First-principles data

reduced-density amorphous InGaZnO4 (ρ = 5.53 g cm⁻³), O atom (bonded to 1 Ga and 2 Zn at 1.77 to 1.94 Å), pristine, quenched model 2 / HSE06 on r2SCAN geometries (remark: such values missed their lab check; a learned potential made the glass; the sign means little, as η is near 1) / nuclear quadrupole coupling constant C_Q of ¹⁷O: -3.92 MHz